Computed values

[DFT-HSE06] trigonal Te (P3121), interstitial F: r_min(F–Te), charge state q = +1 = 2.15 Å, r_min(F–Te), charge state q = -1 = 2.40 Å